We ran GGA-PBEsol on PbSiGe2 [Pmm2] and found that its largest Si–ligand distance in the first coordination shell is 2.637 angstrom.
When SrSi6N8 [Imm2, orthorhombic] (-1.5% uniaxial strain parallel to [001]) is calculated with r²SCAN, the largest Si–ligand distance in the first coordination shell is 1.759 angstrom and the strain averaged over the two transverse directions is 0.273 %.
When ordered Ge0.5Si2.5N4 [Pm, monoclinic] (+0.5% biaxial strain parallel to (010)) is calculated with GGA-PBEsol, the largest Si–ligand distance in the first coordination shell is 1.763 angstrom and the out-of-plane strain ε_⊥ for the (010) orientation is -0.209 %.
We ran GGA-PBEsol on W2NbSi6 [C222, orthorhombic] (+1% uniaxial strain parallel to [100]) and found that its largest Si–ligand distance in the first coordination shell is 2.755 angstrom and its strain averaged over the two transverse directions is -0.170 %.
When Ni3RuSi4 [Pm, monoclinic] (-0.5% biaxial strain parallel to (001)) is calculated with GGA-PBE, the largest Si–ligand distance in the first coordination shell is 2.625 angstrom and the out-of-plane strain ε_⊥ for the (001) orientation is 0.425 %.
When Ni3CoGeSi3 [Pm, monoclinic] (-2.4% biaxial strain parallel to (001)) is calculated with LDA, the largest Si–ligand distance in the first coordination shell is 2.646 angstrom and the out-of-plane strain ε_⊥ for the (001) orientation is 2.502 %.
When Pd5PtGe2Si [Pm, monoclinic] (+1% uniaxial strain parallel to [100]) is calculated with GGA-PBE, the largest Si–ligand distance in the first coordination shell is 2.611 angstrom and the strain averaged over the two transverse directions is -0.462 %.
We ran LDA on ordered Sn0.5Ge0.25Si0.25 [Pmm2, orthorhombic] (-2% biaxial strain parallel to (001)) and found that its largest Si–ligand distance in the first coordination shell is 2.560 angstrom and its out-of-plane strain ε_⊥ for the (001) orientation is 1.815 %.
We ran LDA on GeSiN2O [Cm, monoclinic] (+3% biaxial strain parallel to (001)) and found that its largest Si–ligand distance in the first coordination shell is 1.761 angstrom and its out-of-plane strain ε_⊥ for the (001) orientation is -0.983 %.
We ran GGA-PBEsol on NiCoSi2 [Pmn2_1, orthorhombic] (-1.5% biaxial strain parallel to (100)) and found that its largest Si–ligand distance in the first coordination shell is 2.614 angstrom and its out-of-plane strain ε_⊥ for the (100) orientation is 2.756 %.
We ran r²SCAN on FeB-type TiSi [Pnma, orthorhombic] (-1% uniaxial strain parallel to [001]) and found that its largest Si–ligand distance in the first coordination shell is 2.746 angstrom and its strain averaged over the two transverse directions is 0.224 %.
When SnSi7C8 [Cm] (-4.5% uniaxial strain along [001]) is calculated with GGA-PBE, the largest Si–ligand distance in the first coordination shell is 1.971 angstrom and the strain averaged over the two transverse directions is 0.776 %.
We ran GGA-PBE on Ti2NbTaSi4 [Pmmm] (+0.8% biaxial strain in the (010) plane) and found that its largest Si–ligand distance in the first coordination shell is 2.983 angstrom and its out-of-plane strain ε_⊥ for the (010) orientation is -0.698 %.
When ordered Ge0.5Sn0.5Si2N4 [P1, triclinic] (-2.4% uniaxial strain parallel to [100]) is calculated with GGA-PBEsol, the largest Si–ligand distance in the first coordination shell is 1.809 angstrom and the strain averaged over the two transverse directions is 0.506 %.
We ran r²SCAN on BaSi6N8 [Imm2, orthorhombic] (-0.5% biaxial strain parallel to (100)) and found that its largest Si–ligand distance in the first coordination shell is 1.764 angstrom and its out-of-plane strain ε_⊥ for the (100) orientation is 0.308 %.
When SnSi4C2Ge3 [Cm] (-1% biaxial strain in the (001) plane) is calculated with r²SCAN, the largest Si–ligand distance in the first coordination shell is 2.063 angstrom and the out-of-plane strain ε_⊥ for the (001) orientation is 0.580 %.